DFT results

Within ωB97X-D3(BJ), gaseous BCl(NMe3) (name: chloro(trimethylamine)boron) is found to have a Hirshfeld charge of the boron atom of -0.20 e, a Hirshfeld charge of the chlorine atom of -0.15 e and a Hirshfeld charge on the trimethylamine ligand of 0.35 e.